According to r2SCAN on r2SCAN+rVV10 geometries, a vacuum-separated HfO2 (100) slab containing 8 cation planes and constructed from the tetragonal structure (space group P42/nmc) (indexed on a 3.6 × 3.6 × 5.2 Å cell, with 1 H2O taken up on each face per 37 Å² cell) (remark: not checked against measurements; it may have no barrier to the lower form; only metastable) has an energy relative to the bulk monoclinic (P21/c) phase and free H2O at 0 K of 355.8 meV per cation.

According to one-shot HSE06 on r2SCAN+rVV10 orbitals and geometries, a free-standing (101) film of 5 cation layers cut from tetragonal (P42/nmc) Hf0.5Zr0.5O2 (indexed on a 3.6 × 3.6 × 5.2 Å cell, Hf and Zr in alternate planes, with 3 H2O taken up on each face per 45 Å² cell) (remark: not checked against measurements; it may have no barrier to the lower form; only metastable) has an energy relative to the bulk monoclinic (P21/c) phase and free H2O at 0 K of 127.5 meV per cation.

At the r2SCAN on r2SCAN+rVV10 geometries level, an M-phase (P21/c) ZrO2 (001) film with 6 layers of metal ions and vacuum on both sides (with 3 H2O taken up on each face per 27 Å² cell) (remark: not checked against measurements) shows an energy relative to the bulk monoclinic (P21/c) phase and free H2O at 0 K of -131.1 meV per cation.